Calculated properties

PW91 gives PbSi<sub>5</sub>C<sub>5</sub>Sn (Cm, #8) (remark: doubtful) a density of states within about 0.4 eV of the Fermi energy of 0.220 states/eV per atom.